LaCo2P2(100) surface (P4/nmm, tetragonal), 4.0 Å thin film by hybrid DFT (HSE06) -> net magnetization 0.73 Bohr magnetons per atom
Ba2MnO4(001) surface (I4/mmm, tetragonal), 13.1 Å thin film by DFT-PBEsol (remark: not the ground state) -> net magnetization 0.43 Bohr magnetons per atom
Sc3Mn2IrSnGe2 (Amm2, orthorhombic) by BLYP -> net magnetization 0.67 Bohr magnetons per atom
VPd2NiGe2(001) surface (P-4m2, tetragonal), 19.9 Å thin film by hybrid DFT (HSE06) -> net magnetization 0.52 Bohr magnetons per atom
FePd3Cu (Cmcm), (001) surface, 3.9 Å film by DFT (LDA) -> net magnetization 0.85 Bohr magnetons per atom
Co2FeSi (Pm-3m, cubic) by DFT-PBEsol -> net magnetization 1.19 Bohr magnetons per atom [measured: Co2FeSi (L2_1 Heusler, Fm-3m): saturation moment per atom = 1.5 μB]
WIrCo2(001) surface (Cmcm, orthorhombic), 8.3 Å thin film by hybrid DFT (HSE06) -> net magnetization 0.69 Bohr magnetons per atom
Co5Ni2, (001)-oriented film, thickness ≈ 11 Å, indexed as {210} in the underlying cubic cell, Cu substituted for the outermost Co by DFT (r2SCAN) -> net magnetization 1.25 Bohr magnetons per atom
MnTe2S6 (C2/m) by hybrid DFT (HSE06) -> net magnetization 0.33 Bohr magnetons per atom
FeIr4Rh3(010) surface (C2/m, monoclinic), 5.4 Å thin film by DFT (r2SCAN) -> net magnetization 0.71 Bohr magnetons per atom
MoPt6Ni5, (001)-oriented film, ~11 Å thick ({110} of the parent tetragonal lattice) by DFT (LDA) -> net magnetization 0.18 Bohr magnetons per atom
RbNiBr3 (P63/mmc), (11-20) surface, 10.9 Å film by HSEsol (remark: not the ground state) -> net magnetization 0.40 Bohr magnetons per atom